First-principles data

Formula; Case; Functional; Remark; Result
polar orthorhombic (Pca21) HfO2 with Al on 6.25% of the cation sites and compensating vacancies on 1.56% of the O sites; (111) film at +2% biaxial strain, one quasi-random Hf30Al2O63 cell; r2SCAN+rVV10; -; "mean Bader charge of Al 2.60 e; mean Bader charge of Hf 2.73 e; mean Bader charge of O -1.38 e"
low-density a-InGaZnO4 (ρ = 5.24 g/cm³); O atom (neighbours In at 2.07 Å (which has 5 O), In at 2.11 Å (5 O), In at 2.12 Å (6 O)), pristine, quenched model 1, 1 eV broadening, energies calibrated against the measured ZnO peak; r2SCAN with a full core hole; "not checked against measurements; a learned potential made the glass"; "peak cross-section of the O K-edge absorption (1st of 4 peaks) 0.93 Mb; peak cross-section of the O K-edge absorption (2nd of 4 peaks) 0.64 Mb; peak cross-section of the O K-edge absorption (3rd of 4 peaks) 0.81 Mb; peak cross-section of the O K-edge absorption (4th of 4 peaks) 0.46 Mb"